DFT results

Sn3Ge3Si4 in Imm2 (+2.4% biaxial strain in the (100) plane) was studied in DFT (PBE), where its calculated energy band gap equals 0.00 eV.

Within r2SCAN meta-GGA, α-silver orthovanadate ((001)-plane biaxial strain: +3%, cell clamped out of plane) is found to have a calculated energy band gap of 1.25 eV.

Within DFT (PBE), a sheet of WSe2 is found to have a calculated energy band gap of 1.55 eV.

Within DFT (PBEsol), GaAlBN₃ in P3m1, #156 (P = 12 GPa) is found to have a calculated energy band gap of 2.80 eV.